DFT results

Within r²SCAN+U, KBa2V2F11 [C2/m, #12] is found to have a K 3p orbital occupancy per atom of 6.0, a VBM-referenced center of mass of the occupied K 3p partial DOS of -12.93 eV, a Ba 5p orbital occupancy per atom of 5.9, a VBM-referenced center of mass of the occupied Ba 5p partial DOS of -11.88 eV, a V 3d orbital occupancy per atom of 3.0 and a VBM-referenced center of mass of the occupied V 3d partial DOS of -2.38 eV. La4Ni3Sb8 [P-4m2, #115] was studied in r²SCAN+rVV10, where its absorptive part ε2 of the interband dielectric function averaged from 800 to 2500 nm equals 30.